DFT results

Within r²SCAN, an O atom (bonded to 1 In and 3 Zn; 3.32 Å from the defect) at an O vacancy holding two H (charge 0; as two H on metals; the missing O was bonded to 2 In and 2 Zn; nearest metals Zn at 2.1 Å, Zn at 2.1 Å, In at 2.2 Å, In at 2.8 Å and Zn at 3.2 Å) in amorphous In-Zn mixed oxide with a molar In-to-Zn ratio of 1:5 (remark: not checked against measurements; a learned potential made the glass; with the core hole its sign may differ) is found to have an initial-state O 1s binding-energy shift (relative to its element's mean in the defect-free film) of 0.04 eV and an initial-state O 1s binding-energy shift (relative to the same atom without the defect) of 0.02 eV. The reaction I* + H* → HI(g) (recombinative desorption) at an adatom and the nearest rest atom (Ge-I and Ge-H) on otherwise clean adatom-terminated Si(111)(2×2) (cell cross-section 1.54 nm² parallel to the surface) was studied in r²SCAN+rVV10, where its zero-point correction to the reaction energy (to the separated products) equals -0.10 eV. The reaction AlCl3 → AlCl2* + Cl* (dissociative adsorption) on pristine TiN(100) surface (cell cross-section 1.16 nm² parallel to the surface) was studied in RPBE//r²SCAN+rVV10 (remark: not checked against measurements), where its reaction energy (from the separated reactants to the product) equals -0.62 eV. Within r²SCAN-D4//ωB97X-D3(BJ), the gas-phase oxidative-addition pathway from RhCl(CO) + H<sub>2</sub>S to RhH(SH)Cl(CO) (remark: the same calculation in ωB97M-V missed its lab check on transition metals' reaction enthalpies) is found to have a reaction enthalpy at 298 K of -143.5 kJ/mol. An O atom (bonded to 2 Ga and 1 Zn; 3.05 Å from the defect) at an O vacancy (charge +2; the missing O was bonded to 3 Zn; nearest metals Zn at 1.8 Å, Zn at 1.9 Å, Ga at 3.0 Å, Ga at 3.1 Å and Ga at 3.2 Å) in amorphous Ga-Zn oxide (Ga:Zn = 1:2) was studied in LAK on r²SCAN geometries (remark: such values missed their lab check; a learned potential made the glass; includes a lasting rearrangement of the glass), where its quadrupole coupling C_Q of ¹⁷O equals 5.25 MHz. the reaction SiF2CH3* → SiFCH3* + F* on Co/Si-terminated CoSi2(110) was studied in RPBE//rev-vdW-DF2, where its activation barrier from the adsorbed reactant equals 0.48 eV. CHOH on the (0001) surface of ruthenium precovered with 2.0 CH<sub>2</sub>CHCHCH<sub>2</sub> species per nm² (1.02 nm² of surface per periodic cell) was studied in r²SCAN+rVV10//rev-vdW-DF2 (remark: the same calculation in rev-vdW-DF2 missed its lab check on clean surfaces; an adsorbed state may be short-lived), where its formation energy (against CH4(g), H2O(g) and H2(g)) equals 1.41 eV and its change in adsorption energy from the clean surface (positive if weaker) equals 0.22 eV. Within r²SCAN ΔSCF on r²SCAN+rVV10 geometries, an N atom (bonded to 2 C and Hf, and to Cu of the surface; one of 3 alike) of intact adsorbed HfCp(NMe2)3 on bare (100)-oriented copper surface (θ = 0.99 nm⁻²) (remark: its lab check passed, but had no case like this) is found to have a core-level N 1s binding energy (from the Fermi level, calibrated to one measured line) of 398.78 eV. Within r²SCAN with half a core hole, an O atom (neighbours In at 2.10 Å (which has 5 O), In at 2.12 Å (5 O), In at 2.25 Å (6 O), In at 2.41 Å (6 O)) in amorphous InGaZnO_x (In/Ga/Zn molar ratio 2/1/1) (defect-free, melt-quenched sample 5, broadened by 1 eV, energy scale aligned to the experimental peak of ZnO) (remark: such values missed their lab check; a learned potential made the glass) is found to have an onset of the O K-edge absorption (where the cross-section reaches 0.25 Mb) of 531.64 eV, a centroid of the O K-edge absorption (over 528 to 548 eV) of 538.02 eV, a peak energy of the O K-edge absorption (1st of 2 peaks) of 533.8 eV and a peak energy of the O K-edge absorption (2nd of 2 peaks) of 538.7 eV. gaseous Mn(iPr-amd)2 (name: bis(N,N'-diisopropylacetamidinato)manganese) was studied in ωB97M-V//ωB97X-D3(BJ) (remark: spin-contaminated), where its change in the cation's energy on relaxing from the neutral's geometry equals -0.84 eV. One H2 molecule in As<sub>2</sub>Se<sub>3</sub> in non-crystalline form (transition-state structure in one cell's limiting constriction, whose centre lies 2.31 Å from the nearest atom of the undistorted network, shortest contact 2.45 Å from guest H to host Se) was studied in r²SCAN+rVV10 (remark: a learned potential made the glass; a lower path may be missing), where its harmonic wavenumber of the guest with the glass held still (highest mode) equals 4240 cm-1, its harmonic wavenumber of the guest with the glass held still (2nd highest mode) equals 590 cm-1, its harmonic wavenumber of the guest with the glass held still (3rd highest mode) equals 540 cm-1, its harmonic wavenumber of the guest with the glass held still (4th highest mode) equals 330 cm-1 and its harmonic wavenumber of the guest with the glass held still (5th highest mode) equals 230 cm-1. Within HSE, Nb on Mg's site in MgO (Fm-3m) (charge +1, spin 1, about D4h symmetry, nucleus: O with 5 Mg at 2.06 to 2.13 Å and 1 Nb at 2.18 Å, 2.18 Å from the atom with the most spin, mean of 2 alike) is found to have an isotropic ¹⁷O hyperfine coupling a of -0.60 MHz, an axial ¹⁷O hyperfine coupling b (A∥ = a + 2b) of 3.24 MHz, a quadrupole coupling eQVzz/h of ¹⁷O of -1.06 MHz, a field-gradient asymmetry η of 0.00, a net spin on the atom (in its Voronoi cell) of 0.097 electrons and a net p spin on the atom (in its PAW sphere) of 0.037 electrons.